Q: What does r2SCAN+rVV10 give for ordered BaTe0.25Se0.25S0.5 (space group P2/m, monoclinic)?
A: The single-axis rms displacement u_rms (Ba, 298 K) is 0.105 Å, the single-axis rms displacement u_rms (Te, 298 K) is 0.103 Å, the single-axis rms displacement u_rms (Se, 298 K) is 0.110 Å and the single-axis rms displacement u_rms (S, 298 K) is 0.109 Å.

Q: What does r²SCAN give for Cu2Mg7O9 (space group P-1, triclinic)?
A: The single-axis rms displacement u_rms (Cu, 298 K) is 0.065 Å, the single-axis rms displacement u_rms (Mg, 298 K) is 0.066 Å and the single-axis rms displacement u_rms (O, 298 K) is 0.067 Å.

Task: estimate the r2SCAN+U result for Na2CaVO(PO4)2 (space group Pnma, orthorhombic).
Answer: single-axis rms displacement u_rms (Na, 298 K) 0.111 Å, single-axis rms displacement u_rms (Ca, 298 K) 0.086 Å, single-axis rms displacement u_rms (V, 298 K) 0.067 Å, single-axis rms displacement u_rms (P, 298 K) 0.065 Å and single-axis rms displacement u_rms (O, 298 K) 0.089 Å

Q: What does r2SCAN+rVV10 give for K2NaBP2 (space group C2/m)?
A: The single-axis rms displacement u_rms (K, 298 K) is 0.168 Å, the single-axis rms displacement u_rms (Na, 298 K) is 0.164 Å, the single-axis rms displacement u_rms (B, 298 K) is 0.133 Å and the single-axis rms displacement u_rms (P, 298 K) is 0.152 Å.

Q: What does r2SCAN+rVV10 give for CaLaAsTe (space group R3m)?
A: The single-axis rms displacement u_rms (Ca, 298 K) is 0.101 Å, the single-axis rms displacement u_rms (La, 298 K) is 0.087 Å, the single-axis rms displacement u_rms (As, 298 K) is 0.089 Å and the single-axis rms displacement u_rms (Te, 298 K) is 0.094 Å.

Q: What does r²SCAN give for AgCoS2 (space group P63/mmc)?
A: The single-axis rms displacement u_rms (Ag, 298 K) is 0.154 Å, the single-axis rms displacement u_rms (Co, 298 K) is 0.065 Å and the single-axis rms displacement u_rms (S, 298 K) is 0.072 Å.

Q: What does r2SCAN+rVV10 give for Cs2ReCl6 (space group Fm-3m, cubic)?
A: The single-axis rms displacement u_rms (Cs, 298 K) is 0.151 Å, the single-axis rms displacement u_rms (Re, 298 K) is 0.125 Å and the single-axis rms displacement u_rms (Cl, 298 K) is 0.150 Å.

Task: estimate the r²SCAN result for κ-Zr9Mo4Co.
Answer: single-axis rms displacement u_rms (Zr, 298 K) 0.081 Å, single-axis rms displacement u_rms (Mo, 298 K) 0.072 Å and single-axis rms displacement u_rms (Co, 298 K) 0.087 Å

Q: What does r²SCAN give for KErW2O8 (space group C2/c)?
A: The single-axis rms displacement u_rms (K, 298 K) is 0.118 Å, the single-axis rms displacement u_rms (Er, 298 K) is 0.071 Å, the single-axis rms displacement u_rms (W, 298 K) is 0.064 Å and the single-axis rms displacement u_rms (O, 298 K) is 0.089 Å.

Task: estimate the r²SCAN result for IrPTe (space group Pbca, orthorhombic).
Answer: single-axis rms displacement u_rms (Ir, 298 K) 0.052 Å, single-axis rms displacement u_rms (P, 298 K) 0.059 Å and single-axis rms displacement u_rms (Te, 298 K) 0.057 Å

Q: What does r²SCAN give for K2Pd3S4 (space group Fddd)?
A: The single-axis rms displacement u_rms (K, 298 K) is 0.196 Å, the single-axis rms displacement u_rms (Pd, 298 K) is 0.132 Å and the single-axis rms displacement u_rms (S, 298 K) is 0.143 Å.

Task: estimate the r²SCAN result for Sr2GeAsN (space group P2_1/m, monoclinic).
Answer: single-axis rms displacement u_rms (Sr, 298 K) 0.106 Å, single-axis rms displacement u_rms (Ge, 298 K) 0.096 Å, single-axis rms displacement u_rms (As, 298 K) 0.104 Å and single-axis rms displacement u_rms (N, 298 K) 0.106 Å

Task: estimate the r²SCAN result for Pr2O2(CN2) (space group P-3m1, trigonal).
Answer: single-axis rms displacement u_rms (Pr, 298 K) 0.074 Å, single-axis rms displacement u_rms (C, 298 K) 0.090 Å, single-axis rms displacement u_rms (O, 298 K) 0.085 Å and single-axis rms displacement u_rms (N, 298 K) 0.107 Å

Task: estimate the r²SCAN result for Y2IrO6 (space group P2_1/c, monoclinic).
Answer: single-axis rms displacement u_rms (Y, 298 K) 0.082 Å, single-axis rms displacement u_rms (Ir, 298 K) 0.070 Å and single-axis rms displacement u_rms (O, 298 K) 0.091 Å

Q: What does r²SCAN give for Zn2MoO4(SeO3) (space group P2_1, monoclinic)?
A: The single-axis rms displacement u_rms (Zn, 298 K) is 0.107 Å, the single-axis rms displacement u_rms (Mo, 298 K) is 0.102 Å, the single-axis rms displacement u_rms (Se, 298 K) is 0.097 Å and the single-axis rms displacement u_rms (O, 298 K) is 0.131 Å.

Task: estimate the r2SCAN+rVV10 result for AgPb4O4Cl (space group P4/n, tetragonal).
Answer: single-axis rms displacement u_rms (Ag, 298 K) 0.138 Å, single-axis rms displacement u_rms (Pb, 298 K) 0.119 Å, single-axis rms displacement u_rms (O, 298 K) 0.138 Å and single-axis rms displacement u_rms (Cl, 298 K) 0.141 Å